DFT results

Compound & Symmetry & System & Method & Remark & Result \\
\hline
near-interface Si dangling bond (back bonds: 2 Si, 1 O) in HfO2 on Si(001) & - & 0.6 Å into the Si from interface 2, the lower (001) face of Si against HfO2, total charge 0, reaction: among the atoms of Si• + HF, a step that breaks Hf-F and O-Hf and forms Si-F & LC-ωPBE & one path at one site in one model; the reactants have a lower arrangement; not checked against measurements & energy of the initial state with respect to the neutral dangling bond plus free HF -0.53 eV \\
polar Pca2₁ phase of HfO2 with 3.12 cat.% Sc and 3.12 cat.% V & - & zero stress, one Hf30ScVO64 special quasirandom structure (SQS) & r²SCAN+rVV10 & - & mass density 10.161 g/cm3; effective polar phonon frequency 294 cm-1 \\
α-alumina & R-3c & substitutional Ga on the Al site neighboring substitutional La on the Al site (Ga_Al–La_Al), q = 0 & r2SCAN meta-GGA & - & O Bader charge (one atom, 1.1 Å from the defect center) -1.51 e; O Bader charge (one atom, 2.0 Å from the defect center) -1.59 e; O Bader charge (one atom, 2.1 Å from the defect center) -1.63 e; Al Bader charge (one atom, 2.3 Å from the defect center) 2.53 e; O Bader charge (one atom, 2.4 Å from the defect center) -1.57 e; O Bader charge (one atom, 2.8 Å from the defect center) -1.61 e \\
the reaction CHCHCHCHCH* → CHCHCHCH* + CH* on Al-terminated Ni2Al3(10-11) & - & - & rev-vdW-DF2 & this method missed its lab check & barrier height from the adsorbed reactant to the transition state 0.90 eV \\
substrate-free ZrO2 film with a thickness of 6 cation layers, cut parallel to the (111) plane of the polar Pca21 crystal & - & polar c axis, 1 OH⁻ and 1 H⁺ on the positive and negative faces respectively, doping 1 Sr_Zr and 1 O vacancy per 46 Å², dopants in the slab center & r²SCAN+rVV10 & not checked against measurements; the doped film is only metastable; sensitive to the arrangement of H; its sign can depend on which middle layer the dopants took & ΔE_vac(doped) − ΔE_vac(undoped) with ΔE_vac taken as positive minus negative polar face 0.13 eV \\
SiH4* → SiH3* + H* step on CsCl-type RuSi(110) with Ru/Si termination and 16.5 Ru atoms nm⁻² of precoverage & - & slab area 0.97 × 10⁻¹⁴ cm² per cell & rev-vdW-DF2 & this method missed its lab check on clean surfaces' barriers; the program warned about an electronic state; no saddle, as the path falls straight to the products; a reactant or product has no intact minimum; further bonds break past the saddle & proposed-path peak energy vs. separately adsorbed products 0.19 eV; highest energy on the proposed pathway, relative to the vapor-phase reactant -2.69 eV \\
monoclinic hafnium oxide & - & substitutional Mg on the Hf site neighboring substitutional W on the Hf site (Mg_Hf–W_Hf), charge -2, spin 1, about C1 symmetry, nucleus: Hf with 7 O at 2.06 to 2.25 Å, 3.41 Å from the atom with the most spin & HSE06 hybrid DFT & hardly checked against measurements for such a metal; the isotropic part lacks core polarization & isotropic hyperfine coupling constant of ¹⁷⁷Hf 7.93 MHz; ¹⁷⁷Hf dipolar HFC A_dip (A∥ = A_iso + 2A_dip) -0.24 MHz \\
a-InZnO (In:Zn = 1:1) & - & O atom (bonded to 2 In and 2 Zn; to 2 In and 1 Zn without the defect; 2.70 Å from the defect) at an O vacancy with one H 2.2 Å away (charge -1; as H on metal; the missing O was bonded to 2 In and 1 Zn; the metals nearest to the vacant site are Zn at 1.7 Å, In at 1.7 Å, In at 1.9 Å, Zn at 3.1 Å and Zn at 3.5 Å) & LAK on r²SCAN geometries & such values missed their lab check; a learned potential made the glass; it may ionize in a larger cell; metals trap two of the electrons, and in HSE06 such forms are almost never as stable as charge +1 & C_Q (e²qQ/h) of ¹⁷O -2.74 MHz \\
Al(C2H5)Cp adsorbed on Al/Cu-terminated η2-CuAl(001) (axes b < c < a) & - & - & optB88-vdW//rev-vdW-DF2 & the same calculation in rev-vdW-DF2 missed its lab check & formation energy, ΔE_form, using solid Al, CH4 gas and H2 gas as references 5.86 eV \\
O vacancy close to the SiO2/Al0.25Ga0.75N interface for the two polar orientations of Al0.25Ga0.75N & - & 5.9 Å into the amorphous SiO2 from interface 1, the metal face, (0001), of Al0.25Ga0.75N against SiO2, total charge 0, reaction: among the atoms of Si-Si + a free H atom, a step that forms Si-H & RPBE & one path at one site in one model; a more direct path may be much lower; a doubtful saddle; no saddle lies above both ends; not checked against measurements & reverse barrier 2.99 eV \\
beta-gallium oxide & C2/m & substitutional C on the O site neighboring substitutional Hf on the Ga site (C_O–Hf_Ga), ground-state structure at each charge state q & r2SCAN meta-GGA & the pair may not be bound; its two charges lie on unlike sites or axes; not checked against measurements & charge-state transition level (+/−) referenced to the VBM 2.32 eV; pressure derivative of the (+1/-1) level position above the valence-band maximum 18 meV/GPa; linear pressure coefficient of E_CBM − ε(+1/-1) 27 meV/GPa \\
niobium nitride & P-6m2 & substitutional Pt on the Nb site (Pt_Nb) & PBEsol on r²SCAN geometries & not checked against measurements & defect formation energy of dissolved Pt, chemical potentials fixed by bulk Pt and bulk Nb 4.55 eV \\
amorphous Ga-Zn oxide (Ga:Zn = 2:1) & - & O atom (bonded to 2 Ga and 2 Zn; 3.35 Å from the defect) at interstitial H (charge -1; as H on metal; nearest metals Ga at 1.6 Å, Zn at 1.8 Å, Ga at 3.0 Å, Ga at 3.1 Å and Ga at 3.2 Å) & HSE06 on r²SCAN geometries & such values missed their lab check; a learned potential made the glass; usually not the lowest form at this charge; includes a lasting rearrangement of the glass & C_Q (e²qQ/h) of ¹⁷O -2.95 MHz \\
P21/c monoclinic phase of ZrO2 with Mg dopants on 3.12% of cation sites and Mo co-dopants on 3.12% & - & zero stress, one Zr30MgMoO64 special quasirandom structure (SQS) & DFT (PBEsol) & not checked against measurements & ΔE relative to the polar Pca2_1 phase -50.1 meV per formula unit \\
a-SiO2 with 4.1 surface OH sites per nm² & - & band of the bend of OH bonded to Si (mixed with the antisymmetric Si-O stretch of O bonded to two Si; the lower in wavenumber of 2 such; one mode per cell) at the reacting site before the step O-H* + O-SiMe2(NMe2)* → (O)2SiMe2* + HNMe2 (earlier: SiMe2(NMe2)2 binds at O-H and loses NMe2 as HNMe2), computational cell 1.5 nm² in area & r²SCAN+rVV10 & such values missed their lab check in r2SCAN+rVV10; one small patch, and a learned potential made the glass & harmonic vibrational wavenumber ν̃ 1108 cm-1 \\
Mg substituting for Si at the (011) twin boundary in MnP-type NiSi & - & 1.51 solute atoms per nm² & RPBE & not checked against measurements; the solute's site lies off the boundary plane & E_seg (best site, relative to the matching site in bulk NiSi, negative if bound) 0.08 eV \\
BAs (F-43m) with 3.12% of the B atoms replaced by Mg (1.1×10²¹ cm⁻³) & - & periodically repeated neutral dopants, lattice constants fixed at the undoped r2SCAN values, no SOC & LAK on r²SCAN geometries & the same calculation in HSE06 missed its lab check & calculated doping-induced band gap change between the host-like band edges -0.203 eV \\
hexagonal lanthanum oxide & P-3m1 & substitutional Ni on the La site (Ni_La), charge +1, spin 2, about Cs symmetry, nucleus: La with 7 O at 2.32 to 2.68 Å, 5.97 Å from the atom with the most spin & HSE06 hybrid DFT & hardly checked against measurements for such a metal; a lower, rearranged state exists; the isotropic part lacks core polarization & smallest-magnitude principal value of the ¹³⁹La hyperfine tensor -6.96 MHz; ¹³⁹La A-tensor principal component (intermediate in magnitude) -6.96 MHz; eigenvalue of the ¹³⁹La hyperfine interaction tensor with the largest absolute value 14.0 MHz \\
layered hexagonal (held flat) Al0.67Sc0.33N with As on 4.17% of the anion sites & - & zero stress, one Al32Sc16N46As2 special quasirandom structure (SQS) & DFT-LDA & not checked against measurements & ΔE relative to wurtzite 98.5 meV per formula unit \\
MoCp2Cl2 adsorbed on Mo(110) precovered with 3.4 C2H5 per nm² & - & 1.75 nm² cell & rev-vdW-DF2 & an adsorbed state may be short-lived; it may split as it lands & nearest-neighbour C_ads–Mo_surf distance 2.27 Å; nearest-neighbour H_ads–Mo_surf distance 2.04 Å; nearest-neighbour Cl_ads–Mo_surf distance 2.59 Å; r_max(C–C), adsorbate-internal bonds 1.50 Å; longest molybdenum-carbon bond length in the adsorbate 2.47 Å; C–H bond length in the adsorbate 1.15 Å \\
Ta diffusion within the Σ5 symmetric tilt grain boundary with (210) boundary plane and [001] tilt axis in fcc Rh & - & - & r2SCAN meta-GGA & this method missed its lab check & Q ∥ [001] (incl. any defect formation) 2.24 eV; Q ∥ [1-20] (incl. any defect formation) 2.48 eV; minimum activation energy over directions, referenced to bulk diffusion -1.47 eV; difference between grain-boundary and bulk activation energies plus segregation energy (lowest-barrier direction) -1.56 eV \\
inward diffusion of S at the stepped Ir(211) surface & - & 1.4 S atoms/nm², from its most stable site up to 2.15 Å deep to that 2.15 to 4.3 Å deep & r²SCAN+rVV10 on rescaled rev-vdW-DF2 geometries & not checked against measurements; a host atom moved far off its site; the saddle leads to a state with a displaced host atom; not the effective barrier, as the route passes a lower minimum that would trap the atom & ETS − EIS without zero-point energy 3.47 eV \\
hexagonal boron nitride & - & substitutional O on the N site neighboring substitutional Si on the B site (O_N–Si_B), charge state -1, total spin S = 1/2, near-C1 symmetry, experimental lattice constants & r²SCAN on HSE06 geometries & this charge is never the stable one & total net spin on boron atoms 0.30 electrons; total net spin on nitrogen atoms 0.14 electrons; total net spin on oxygen atoms 0.08 electrons; total net spin on silicon atoms 0.48 electrons \\
the product complex of the gas-phase ligand exchange NbI5 + Al(C2H5)3 → Nb(C2H5)I4 + Al(C2H5)2I & - & singlet & PBE0-D3(BJ)//ωB97X-D3(BJ) & not checked against measurements & ΔH(298 K) relative to separated reactants -121.0 kJ/mol \\